DFT results

crystal & symmetry & system & functional & remark & result & observed \\
\hline
Sb₂Se₂Te & R3̄m & free-standing 2D crystal, number of layers: 1 & PBE+D3(BJ) & - & cleavage energy E_cl 0.43 J m⁻² & - \\
Ta2Si & I4/mcm & (101) surface, 5.9 Å film & DFT (PBE) & - & work function 3.91 eV & - \\
CsCl-type FeRh(110) & - & t_film = 8.5 Å & optB88-vdW & - & electronic density of states near the Fermi level (within about 0.2 eV) 0.850 states/eV per atom; spin polarization near the Fermi level -63.26 %; largest single-site spin moment (m_max) 3.219 μ_B & - \\
Li₃AlGa₂S₃Se₃ & Cm & - & HSE06@PBE & - & calculated minimum vertical band gap 1.898 eV & - \\
GeSi₃O₈ & Cmmm & neutral Ge-on-Si antisite defect (Ge_Si) (site 1 of 2), 24-site supercell, all Δμ = 0 relative to the elemental phases & DFT (PBE) & - & formation energy E_f 3.24 eV & - \\
AuAg₄In₃ & P6̄m2 & substitutional Cd impurity at the In site (Cd_In) (next to 12 In), site fraction 1/12 & DFT (PBE) & doubtful: it includes the strain energy of another functional's geometry & ΔE_sub -0.08 eV & - \\
TaNbW₂Se₈ & Pmm2 & substitutional As impurity at the Se site (As_Se) (site 3 of 4), site fraction 1/16 & r2SCAN+D3(BJ) & - & unit-cell parameter a 3.381 Å; lattice constant b 12.94 Å; cell length c 5.841 Å; mean distance between the dopant and its 3 nearest neighbours 2.554 Å; volume change per atom -0.124 % & - \\
B27 TiSi(001) & - & t_film = 9.9 Å & DFT-LDA & - & work function 4.30 eV & - \\
AlAs(110) & - & t_film = 10.1 Å & PBEsol+D3 & - & ionization potential 5.27 eV & AlAs (F-43m): ionisation energy = 6 eV \\
Mg₂In₃GaO₈ & R3̄m & - & SevenNet-l3i5 (machine-learned potential) & - & transverse elastic wave velocity in the polycrystal 3.240 km s⁻¹; θ_D from the mean sound velocity 463.0 K & - \\
SnSi₂Ge₃(112̄0) & P3m1 & 8.1 Å film with H-terminated surfaces & DFT (PBE) & doubtful: it includes the strain energy of another functional's geometry & surface formation energy with respect to the bulk and H₂ molecules 0.203 J m⁻² & - \\
GaAlO₃ & R3c & substitutional In impurity at the Ga site (In_Ga), site fraction 1/8 & DFT (PBE) & - & ΔE_sub 1.26 eV & - \\
Hf2SeTe3 & P3m1 & neutral Hf vacancy (next to 6 Te), 24-atom cell & PBE+D3(BJ) & - & electronic density of states near the Fermi level (within about 0.4 eV) 0.483 states/eV per atom & - \\
Bi₂O₂S(100) & I4/mmm & t_film = 7.6 Å & DFT (PBE) & - & calculated minimum vertical band gap 1.829 eV & - \\
Y4S5O & P21212 & - & DFT-LDA & - & conduction-band effective mass 2.12 m_e & - \\
β-HgS(110) & F4̄3m & t_film = 10.4 Å & DFT (PBEsol) & - & ⟨d_NN⟩ 2.499 Å; slab thickness between the outermost nuclei 8.650 Å; minimum nearest-neighbour distance 2.468 Å & - \\
vacancy-ordered double perovskite Cs₂PbCl₆(111) & - & t_film = 12.5 Å & PBE0@PBE & - & E_vac − E_CBM 4.99 eV & - \\
ferroelectric LiTaO3 & R3c & neutral O vacancy, 40-atom cell & DFT (PBE) & - & average nearest-neighbor outward relaxation at the defect site 0.029 Å; largest host-atom relaxation distance 0.117 Å & - \\
SnGeSeTe & R3m & - & r2SCAN meta-GGA & - & unit-cell parameter a 4.206 Å; cell length c 22.06 Å; theoretical density 5.867 g/cm^3; ⟨d_NN⟩ 2.829 Å; minimum nearest-neighbour distance 2.824 Å & - \\
Ti₄C₃N & R3̄m & - & DFT-LDA & - & electronic density of states near the Fermi level (within about 0.4 eV) 0.219 states/eV per atom & - \\
Cd₂SeTe & P2 & neutral Se vacancy (V_Se) (site 2 of 2), 24-site supercell, all Δμ = 0 relative to the elemental phases & AM05 & doubtful: it includes the strain energy of another functional's geometry & formation energy E_f 2.90 eV & - \\
TiIrSi₂ & - & thin (010)-oriented layer, slab thickness of about 9 Å, surface indexed in the ordered cell & r2SCAN meta-GGA & - & electronic density of states near the Fermi level (within about 0.2 eV) 0.619 states/eV per atom & - \\
BiSbSeTe₂ & P2/m & - & PET-OMat-S+D3(BJ) (machine-learned potential) & - & incompressibility 35 GPa & - \\
Al₅In₃P₆As₂ & C2 & - & DFT (PBE) & - & average distance from In to its 4 nearest neighbors 2.572 Å; average distance from Al to its 4 nearest neighbors 2.426 Å & - \\
Sb3As & R3m & - & DFT-LDA & - & theoretical density 6.779 g/cm^3; ⟨d_NN⟩ 2.823 Å; unit-cell parameter a 4.178 Å; cell length c 21.39 Å; average distance from Sb to its 6 nearest neighbors 3.035 Å; average distance from As to its 6 nearest neighbors 2.944 Å & - \\
rutile GeO₂(001) & - & t_film = 4.3 Å & DFT-LDA & - & ionization potential 7.20 eV & - \\
W₂MoS₃Se₃ & Cm & free-standing 2D crystal, number of layers: 1 & HSE06@PBE & - & calculated minimum vertical band gap 2.262 eV & - \\
NbSTe & R3m & sheet, 3 layers & LDA (VWN) & - & electronic density of states near the Fermi level (within about 0.2 eV) 1.077 states/eV per atom & - \\
Cd8SeSTe6 & Cm & - & DFT (PBE) & - & heat of formation -0.41 eV per atom & - \\
BaPbHf₂O₆ & P4/mmm & - & revPBE & - & heat of formation -2.74 eV per atom & - \\
WMoC & P21212 & neutral W vacancy, 24-atom cell, from the pure elements & r2SCAN+rVV10 & - & formation energy E_f 2.29 eV & - \\
HfSSe & P3m1 & free-standing 2D crystal, 3-layer slab & HSE06@PBE & - & calculated minimum vertical band gap 2.490 eV & - \\